scandium indium nitride (ScInN2) (P4/mmm), (110) facet, 9.1 Å film by PBE0 -> E_vac − E_CBM 2.88 eV
tantalum boride (TaB), (001)-oriented film, about 8 Å thick, with W for the outermost Ta by DFT (PBEsol) -> N(E) within ~0.2 eV of EF 0.545 states/eV per atom
tungsten molybdenum telluride (WMoTe4) (P-6m2), neutral molybdenum vacancy, under -1.5% of biaxial strain in the (0001) plane, 24-atom cell by rev-vdW-DF2 -> average displacement of first-nearest-neighbor atoms away from the defect site -0.079 Å, maximum change in position of a host atom 0.092 Å
Si (C2/m), neutral single vacancy (site 2 of 4), 48-atom cell by SCC-DFTB (tight binding) -> total magnetization of the cell 0.000 Bohr magnetons, highest spin magnetic moment among all atomic sites 0.000 Bohr magnetons
β-KBiS2, (11-20) facet, 6.2 Å film by DFT (PBE) -> E_vac − E_CBM 3.36 eV
HfTaS2Te2 (P2/m), isolated sheet, 1 layer by optB86b-vdW -> N(E) within ~0.2 eV of EF 0.518 states/eV per atom
full-Heusler TiRu2Al, vanadium replacing titanium, 1 in 8 by r2SCAN meta-GGA (remark: doubtful) -> N(E) within ~0.4 eV of EF 0.655 states/eV per atom
intermetallic PtCu3 (C2/m) by MEAM (force field) -> V/N 12.8 Å^3/atom
Zn2PBr (P3m1) by PET-MAD-S 1.6+D3(BJ) (machine-learned potential) -> formation enthalpy -0.54 eV atom⁻¹
copper cadmium tin oxide (Cu2CdSnO4) (C2/m) by DFT (PBEsol) -> G_VRH 32.48 GPa, Young's modulus (Voigt–Reuss–Hill average) 89.38 GPa, polycrystalline Poisson's ratio ν (Hill average) 0.376
3R-MoS2 (R3m), sheet, 2 layers by PBE+D2 -> calculated band gap 1.20 eV
LaScIr4 (F-43m), neutral Sc vacancy, 24-atom cell by DFT (PBEsol) -> N(E) within ~0.4 eV of EF 0.767 states/eV per atom
K2AlF5 (P4/mmm) by DFT (PBEsol) -> formation enthalpy -3.27 eV atom⁻¹
sodium bismuth zirconium oxide (NaBiZr2O6) (C2/m) by revPBE (remark: doubtful: it includes the strain energy of another functional's geometry) -> formation enthalpy -2.40 eV atom⁻¹
GaAl3N3P (P3m1) by DFT (PBE) -> B0 141 GPa
MgAl2S2Se2 (I4_1md), neutral magnesium self-interstitial, 28-atom cell, from the pure elements by MACE-MPA-0+D3(BJ) (machine-learned potential) -> defect formation energy 0.53 eV